With PET-OMAD-S+D3(BJ) (machine-learned potential), we obtain for HgMgSe2 (Pmc2_1) (biaxial ε∥ = +3.6%, (001) plane) a strain energy per atom of 15.40 meV/atom and a direction-averaged in-plane stress σip (positive for tension) of 2.572 GPa.